Simulation summary

We ran rSCAN on NaLiTiMoO$_{6}$ (R3, rhombohedral) (remark: doubtful: it includes the strain energy of another functional's geometry) and found that its mixing enthalpy with respect to R3 Li$_{2}$TiMoO$_{6}$ and R3 Na$_{2}$TiMoO$_{6}$ is 18.63 meV/atom.